Calculated properties

Task: estimate the r²SCAN+rVV10 on rescaled rev-vdW-DF2 geometries result for Zn in place of one Si atom 0.3 Å below the Ni/Si-terminated NiSi(111) surface (axes b < a < c) (remark: the same calculation in rev-vdW-DF2 missed its lab check on pure metals).
Answer: substitutional energy of Zn at the Si site (μ_Zn and μ_Si from the pure solids) 0.37 eV and energy change on moving the impurity to this site from an equivalent site 4.9 Å below the surface -0.28 eV

Task: estimate the r²SCAN-D4//ωB97X-D3(BJ) result for the gas-phase dissociative electron attachment e⁻ + BMe2Br → BMeBr⁻ + CH3 (remark: not checked against measurements).
Answer: thermodynamic threshold (T = 0 K) 3.58 eV

Task: estimate the hybrid DFT (HSE06) result for a vacancy of P in zinc-blende InP (F-43m) (charge 0, spin 1/2, about D2d symmetry, nucleus: P with 4 In at 2.56 Å, 6.54 Å from the atom with the most spin, mean of 8 alike) (remark: this charge is never the stable one; a mean over unlike nuclei or directions).
Answer: N↑ − N↓ in the atom's Voronoi cell 0.007 electrons and net p-electron spin within the atom's projector augmented-wave sphere 0.004 electrons

Task: estimate the DFT (r2SCAN) result for InGaZnO4:Sn (R3m) at a doping concentration of 7.7×10²⁰ cm⁻³ (6.25% of In replaced) (crystal with Ga and Zn in separate layers, periodic array of neutral dopants, at the undoped r2SCAN lattice, site symmetry 3m) (remark: not checked against measurements).
Answer: average distance from Sn to its nearest neighbors 2.102 Å, min. NN distance of Sn 2.098 Å, maximum Sn–ligand bond length 2.105 Å, off-centre displacement of tin 0.01 Å and mean NN distance dNN of the replaced atom (undoped host) 2.188 Å

Task: estimate the r²SCAN+rVV10 result for the reaction O-Hf(OMe)3* + H2O → O-Hf(OH)(OMe)2* + MeOH (co-reactant's ligand exchange; following O-H* + Hf(OMe)4 → O-Hf(OMe)3* + MeOH; the grafted Hf is bonded to one O and one OH of the surface) on α-cristobalite SiO2(101) with 4.9 single silanols per nm² (1.63 nm² cell).
Answer: R(H-O) in the transition-state geometry, new bond 1.23 Å, R(Hf-O) in the transition-state geometry, new bond 2.22 Å, transition-state interatomic distance of the O–H bond broken in the reaction 1.20 Å, transition-state interatomic distance of the Hf–O bond broken in the reaction 2.24 Å and lower bound on the imaginary frequency of the transition state 693 1/cm

Q: What does r²SCAN+rVV10 give for an unsupported (101) nanosheet comprising 8 cationic layers of orthorhombic Pca21-ZrO2 (polar axis along c, 3 H2O adsorbed on each surface per 37 Å² cell) (remark: not checked against measurements; it may have no barrier to the lower form; sensitive to the arrangement of H; only metastable; the k-mesh can miss a band edge)?
A: The bulk-referenced electron affinity (positive polarization face) is 0.75 eV and the EA (bulk band edge, negative polar face) is 3.24 eV.

Q: What does HSE06 (partly with r²SCAN force constants) + T-matrix and Boltzmann transport give for a Co-on-C substitution (CoC) in 3C-CSi (1×10²⁰ cm⁻³ defects in the +1 charge state, Co displaced on relaxation into an interstitial–vacancy-like pair, without phonon–carrier scattering) (remark: the same calculation in r2SCAN missed its lab check on dopants that give free carriers; the defect's scattering is probably a little low; may not be converged in the phonon mesh; from a small supercell, whose images affect the defect strongly; rough, as a distortion around the defect is nearly unstable)?
A: The κ_lat at room temperature with the defect modeled as a pure force-constant perturbation is 193 W/(m K).

Q: What does r²SCAN+rVV10 give for (Ca, Ti) co-doped layered hexagonal AlN with 12.5% Ca and 12.5% Ti on the cation sites, layers held flat (no applied stress, one SQS realization with cell contents Al36Ca6Ti6N48) (remark: not checked against measurements)?
A: The relative energy (wurtzite phase = 0) is 164.7 meV per formula unit.

Q: What does rev-vdW-DF2 give for c-[C(CH2CH3)(O)CCCHCHCH]* → CH3CH2C(O)CCCHCHCH* on Mo(321) (remark: not checked against measurements)?
A: The energy of reaction with all species adsorbed separately is -0.29 eV.

Task: estimate the rev-vdW-DF2//r²SCAN+rVV10 result for the reaction [C6H13S]* + Ru(tmm)(CO)3 → [C6H13S]Ru(tmm)(CO)2* + CO (Ru(tmm)(CO)3 = tricarbonyl(trimethylenemethane)ruthenium) at a full inhibitor layer of hexanethiol (bound by HexSH → C6H13S* + ½ H2; 5.6 per nm²) on pristine TiN(100) (slab cell with a surface area of 1.78 nm²) (remark: not checked against measurements; from a constrained structure, not a true saddle; its electronic state is in doubt).
Answer: activation barrier relative to the adsorbed state 6.95 eV

Task: estimate the r²SCAN+rVV10//rev-vdW-DF2 result for CoCl2 on the mixed cobalt/silicon-terminated CoSi (100) surface (remark: the same calculation in rev-vdW-DF2 missed its lab check on binding energies; the slab's lower magnetic state isn't used).
Answer: adsorption Gibbs free energy ΔG_ads(T, p) at T = 200 °C and p = 10 Pa, harmonic approximation -2.05 eV, adsorption Gibbs free energy ΔG_ads(T, p) at T = 300 °C and p = 10 Pa, harmonic approximation -1.77 eV and adsorption Gibbs free energy ΔG_ads(T, p) at T = 400 °C and p = 10 Pa, harmonic approximation -1.49 eV

Q: What does hybrid DFT (HSE06) give for an interstitial H2O (molecular or as 2 OH) in a-In-Ga-Zn-O with In:Ga:Zn = 1:1:2 (at a site beside a void where it rests at charge 0 as two hydroxyls, with O bonded to Ga at 1.86 Å, In at 2.21 Å, and O bonded to Zn at 1.96 Å, Zn at 2.11 Å, In at 2.22 Å) (remark: a learned potential made the glass; not checked against measurements, and a related check on crystals missed; one site in one model)?
A: The total energy of the two-hydroxyl configuration minus that of the molecular configuration is -0.95 eV.

Q: What does ωB97M-V//ωB97X-D3(BJ) give for gaseous IrCp(CO)(NMe3) (name: carbonyl(cyclopentadienyl)(trimethylamine)iridium)?
A: The Ir 5d AO contribution to the excess-electron MO (fragmented anion) is 52 %, the C 2p AO contribution to the excess-electron MO (fragmented anion) is 37 %, the O 2p AO contribution to the excess-electron MO (fragmented anion) is 8 % and the square root of the mean-square radius of the fragmented anion's excess-electron orbital is 1.9 Å.

Q: What does r²SCAN + transition-state theory with r²SCAN vibrations give for the Cu vacancy (VCu) in Cu-Al compound CuAl (C2/m, no. 12) (β = 125°) (remark: this method missed its lab check on diffusion in compounds; the path runs obliquely to this direction)?
A: The lg D of the migrating defect in the [001] direction (c axis), D in cm² s⁻¹, 300 °C is -13.8.

Task: estimate the DFT (r2SCAN) result for Ge (Fd-3m) with Ga on 3.12% of the Ge sites (1.4×10²¹ cm⁻³) (periodic array of neutral dopants, at the undoped r2SCAN lattice, no spin-orbit coupling, conduction band edge taken at L) (remark: the same calculation in HSE06 missed its lab check).
Answer: Burstein–Moss shift of the undoped host at the same hole concentration in the rigid-band approximation 0.923 eV, rigid-band optical mass of the undoped host at the same hole density 0.316 mₑ and unscreened Drude plasma frequency of the pure host with equivalent rigid-band hole doping 2.44 eV

Task: estimate the DFT (r2SCAN) result for an O atom (bonded to 1 In, 1 Ga and 1 Zn; 3.04 Å from the defect) at an O vacancy holding two H (charge +2; as one H on metal and a hydroxyl; the missing O was bonded to 2 In and 1 Zn; nearest metals In at 2.1 Å, In at 2.1 Å, Zn at 2.6 Å, Zn at 3.6 Å and Zn at 3.6 Å) in amorphous InGaZnO4 with a low mass density of 5.53 g cm⁻³ (remark: not checked against measurements; a learned potential made the glass; without the cell's charged background, about 0.2 eV higher per unit of positive charge; with the core hole its sign may differ).
Answer: initial-state ΔBE(O 1s) vs. the O mean in the defect-free film 0.62 eV and defect-induced initial-state shift in the O 1s binding energy of the same atom 0.22 eV